Computed values

Compound; System; Theory; Remark; Desorption energy E_des of the gaseous product [eV]
hydroxylated Al2O3(0001) of the α phase, with 15.3 bridging OH groups per nm²; "reaction O-Ta(NtBu)(NEt2)2* + H2O → O-Ta(NtBu)(NEt2)(OH)* + HNEt2 (co-reactant's ligand exchange; following O-H* + Ta(NtBu)(NEt2)3 → O-Ta(NtBu)(NEt2)2* + HNEt2; the grafted Ta is bonded to one O and two OH of the surface), cell area 1.37 nm²"; HSE06-D3(BJ)//r2SCAN+rVV10; "not checked against measurements; includes a rearrangement after desorption"; -0.30